Calculated properties

InGaZnO4 (amorphous), In atom (neighbours O at 2.11, 2.15, 2.17, 2.22, 2.27 and 2.29 Å; nearest metal In at 3.06 Å), quenched sample no. 8, free of defects | HSE06 ΔSCF on r²SCAN geometries (remark: not checked against measurements; a learned potential made the glass) | core-level In 3d binding-energy shift (relative to its element's mean in the defect-free film): -0.13 eV